r2SCAN molecular dynamics run on Ge(100)-(2×1) in the aligned arrangement of OH and H, one of each per dimer, the OH all on the same side of the row, recoil ejection of GeH from the surface, kick along the outward normal to the group GeH as a whole, which has 3 Ge-Ge bonds to the surface and whose Ge lies 2.12 Å below the highest atom, 1.28 nm² cell at 0 K, one trajectory after a recoil of 8.223 eV finished: mag. moment on the GeH (atomic spheres, 11.8 fs) = 0.00 μB, mag. moment on the GeH (atomic spheres, 23.8 fs) = 0.00 μB, mag. moment on the GeH (atomic spheres, 38.8 fs) = 0.31 μB, mag. moment on the GeH (atomic spheres, 55.3 fs) = 0.35 μB, mag. moment on the GeH (atomic spheres, 75.67 fs) = 0.09 μB, mag. moment on the GeH (atomic spheres, 98.26 fs) = 0.21 μB